Simulation summary

At the HSE06 ΔSCF on r2SCAN geometries level, an In atom (with a share of the trapped electrons; neighbours O at 2.19, 2.21, 2.22, 2.34 and 2.52 Å; nearest metal In at 2.66 Å; 4.64 Å from the defect) at an O vacancy holding one H (charge -1; as H on metal; the missing O was bonded to 1 In, 1 Ga and 1 Zn; nearest metals Zn at 1.5 Å, Ga at 2.0 Å, In at 2.8 Å, In at 3.2 Å and Ga at 3.3 Å) in amorphous InGaZnO4 (cooled at 270 K/ps) (remark: not checked against measurements; a learned potential made the glass; it may ionize in a larger cell; metals trap two of the electrons, and in HSE06 such forms are almost never as stable as charge +1; without the cell's charged background, about 0.2 eV higher per unit of positive charge) shows a core-level In 3d binding-energy shift (relative to its element's mean in the defect-free film) of -0.51 eV.